Calculated properties

Calculations on V2MnNi3Ga2 in Pn-3m, #224 with DFT (PBE) yield a magnetic moment of 0.00 μB per atom. Calculations on wurtzite CdSe in P63mc with hybrid DFT (HSE06) yield a calculated band gap of 1.57 eV. When it is measured, the band gap is 1.74 eV (hexagonal). Calculations on GaBP2 in P3m1, #156 with PET-OMat-S (machine-learned potential) yield a volume of 16.0 Å³ per atom. With PW91, we obtain for K2TaNbO6 in R3m (remark: doubtful: it includes the strain energy of another functional's geometry) a formation energy of -2.82 eV per atom. With DFT (PBEsol), we obtain for AlScTa2O8 in P2, #3 (uniaxial strain ε = +1% along [001]) a longest distance from Sc to its first shell of neighbours of 2.133 Å and a mean transverse strain of -0.290 %. With HSE06@PBE, we obtain for a two-dimensional structure of ordered W0.5Mo0.5S2 (with the lattice vectors of WMoSe4) a calculated smallest direct gap of 1.825 eV. Calculations on MgZnO2 in Pmn21 with DFT (PBEsol) (remark: doubtful: it includes the strain energy of another functional's geometry) yield a formation energy of -2.04 eV per atom. Calculations on Y2ScAlO6 in P-6m2 (at 3 GPa) with hybrid DFT (HSE06) yield a calculated band gap of 4.92 eV. Calculations on Mg2CdZnO4 in P4/mmm (-2% biaxial strain in the (110) plane) with DFT (PBEsol) yield an energy relative to the unstrained cell of 8.499 meV/atom and a mean in-plane stress, positive in tension of -6.265 GPa. Calculations on MnZn3 in P6_3/mmc, #194 (uniaxial strain ε = +2% along [1-100]) with DFT (PBEsol) yield a density of states within about 0.2 eV of the Fermi level of 0.427 states/eV per atom, a spin polarisation near the Fermi level of -19.70 %, a largest spin moment on one atom of 3.038 μB, an energy relative to the unstrained cell of 1.729 meV/atom and a uniaxial stress, positive in tension of 2.223 GPa. In experiments on unstrained MnZn3 (α), the ordered moment is 2.5 μB (for Mn, neutron diffraction). With DFT (PBEsol), we obtain for skutterudite IrSb3 (uniaxial strain ε = -1.6% along [111]) (remark: without LO-TO splitting) a highest zone-center phonon of 217 cm⁻¹. With DFT (r2SCAN), we obtain for In3GaSe3S in P3m1, #156 an electron effective mass of 0.12 electron masses.